zinc blende Ga0.75Sc0.25N with La on 12.5% of the cation sites (stress-free, one quasi-random Ga30Sc12La6N48 cell) was studied in r2SCAN+rVV10, where its mean Bader charge of Ga equals 1.60 e, its mean Bader charge of Sc equals 1.87 e, its mean Bader charge of La equals 1.81 e and its mean Bader charge of N equals -1.69 e. gallium-doped tetragonal Hf0.5Zr0.5O2 (space group P42/nmc) with Ga on 6.25% of its cation sites and compensating vacancies on 1.56% of its O sites (clamped to the polar phase's (001) plane at -2% biaxial strain, in its own lowest orientation, one quasi-random Hf15Zr15Ga2O63 cell) was studied in r2SCAN+rVV10 (remark: the tetragonal cell is distorted, and is tetragonal only on average), where its mean Bader charge of Ga equals 1.99 e, its mean Bader charge of Hf equals 2.72 e, its mean Bader charge of Zr equals 2.69 e and its mean Bader charge of O equals -1.35 e. Within r2SCAN+rVV10, Ge-substituted GaN in the zinc blende structure, 6.25% of cation sites, charge-balanced by empty cation sites (2.08% of cation sites) (stress-free, one quasi-random Ga44Ge3N48 cell) is found to have a mean Bader charge of Ga of 1.66 e, a mean Bader charge of Ge of 2.06 e and a mean Bader charge of N of -1.65 e. Within r2SCAN+rVV10, GaN, layered hexagonal, buckling suppressed by constraint, Gd dopant on 33.3% of cation sites (stress-free, one quasi-random Ga32Gd16N48 cell) is found to have a mean Bader charge of Ga of 1.61 e, a mean Bader charge of Gd of 1.90 e and a mean Bader charge of N of -1.71 e. Within r2SCAN+rVV10, cubic zinc-blende GaN with 16.7% of the cations substituted by Mg and 8.33% by Nb (stress-free, one quasi-random Ga36Mg8Nb4N48 cell) is found to have a mean Bader charge of Ga of 1.63 e, a mean Bader charge of Nb of 2.34 e, a mean Bader charge of Mg of 1.69 e and a mean Bader charge of N of -1.70 e. Gd-doped wurtzite GaN with Gd on 33.3% of cation sites ((0001) film at +1% biaxial strain, one quasi-random Ga32Gd16N48 cell) was studied in r2SCAN+rVV10, where its mean Bader charge of Ga equals 1.61 e, its mean Bader charge of Gd equals 1.88 e and its mean Bader charge of N equals -1.70 e. (Zn, Zr)-codoped w-GaN with Zn on 4.17% and Zr on 4.17% of cation sites (stress-free, one quasi-random Ga44Zn2Zr2N48 cell) was studied in r2SCAN+rVV10, where its mean Bader charge of Ga equals 1.66 e, its mean Bader charge of Zn equals 1.11 e, its mean Bader charge of Zr equals 2.31 e and its mean Bader charge of N equals -1.67 e. Within r2SCAN+rVV10, layered hexagonal (held flat) Ga0.75Sc0.25N with Al on 8.33% of the cation sites (stress-free, one quasi-random Ga32Sc12Al4N48 cell) is found to have a mean Bader charge of Ga of 1.68 e, a mean Bader charge of Al of 2.51 e, a mean Bader charge of Sc of 1.90 e and a mean Bader charge of N of -1.81 e. Within r2SCAN+rVV10, wurtzite Ga0.75Sc0.25N with oxygen substituted on 6.25% of anion sites and a compensating cation-vacancy concentration of 2.08% of cation sites (stress-free, one quasi-random Ga35Sc12N45O3 cell) is found to have a mean Bader charge of Ga of 1.66 e, a mean Bader charge of Sc of 1.91 e, a mean Bader charge of N of -1.71 e and a mean Bader charge of O of -1.34 e. Within DFT (r2SCAN), a random zinc-blende GaAs0.25P0.75 alloy is found to have a mean Bader charge of Ga of 0.89 e, a mean Bader charge of As of -0.79 e and a mean Bader charge of P of -0.92 e. Within r2SCAN+rVV10, rock salt GaN with Ti on 12.5% of the cation sites and compensating vacancies on 4.17% of the cation sites (stress-free, one quasi-random Ga40Ti6N48 cell) is found to have a mean Bader charge of Ga of 1.75 e, a mean Bader charge of Ti of 2.09 e and a mean Bader charge of N of -1.72 e. Within r2SCAN+rVV10, monoclinic (P21/c) Hf0.5Zr0.5O2 with Ga on 12.5% of the cation sites and compensating vacancies on 3.12% of the O sites (clamped to the polar phase's (001) plane at +2% biaxial strain, in its own lowest orientation, one quasi-random Hf14Zr14Ga4O62 cell) is found to have a mean Bader charge of Ga of 2.01 e, a mean Bader charge of Hf of 2.72 e, a mean Bader charge of Zr of 2.67 e and a mean Bader charge of O of -1.35 e. Within r2SCAN+rVV10, the zinc-blende phase of GaN in which calcium substitution for 6.25% of the cations is compensated by vacancies on 2.08% of the nitrogen sublattice (stress-free, one quasi-random Ga45Ca3N47 cell) is found to have a mean Bader charge of Ga of 1.63 e, a mean Bader charge of Ca of 1.41 e and a mean Bader charge of N of -1.65 e. Within r2SCAN+rVV10, erbium-doped GaN, rocksalt phase, doping level 33.3% of cation sites (stress-free, one quasi-random Ga32Er16N48 cell) is found to have a mean Bader charge of Ga of 1.62 e, a mean Bader charge of Er of 1.96 e and a mean Bader charge of N of -1.73 e. Within r2SCAN+rVV10, rock salt GaN (stress-free) is found to have a mean Bader charge of Ga of 1.77 e and a mean Bader charge of N of -1.77 e. Within r2SCAN+rVV10, gallium-doped tetragonal ZrO2 (space group P42/nmc) with Ga on 12.5% of its cation sites and compensating vacancies on 3.12% of its O sites (stress-free, one quasi-random Zr28Ga4O62 cell) (remark: the tetragonal cell is distorted, and is tetragonal only on average) is found to have a mean Bader charge of Ga of 1.97 e, a mean Bader charge of Zr of 2.69 e and a mean Bader charge of O of -1.34 e. Within r2SCAN+rVV10, GaN, layered hexagonal, buckling suppressed by constraint, B dopant on 8.33% of cation sites (clamped to the wurtzite phase's (0001) plane at 0% biaxial strain, one quasi-random Ga44B4N48 cell) is found to have a mean Bader charge of Ga of 1.69 e, a mean Bader charge of B of 2.28 e and a mean Bader charge of N of -1.74 e. (Zn, Nb) co-doped layered hexagonal GaN with 8.33% Zn and 4.17% Nb on the cation sites, layers held flat (stress-free, one quasi-random Ga42Zn4Nb2N48 cell) was studied in r2SCAN+rVV10, where its mean Bader charge of Ga equals 1.70 e, its mean Bader charge of Zn equals 1.15 e, its mean Bader charge of Nb equals 2.39 e and its mean Bader charge of N equals -1.68 e.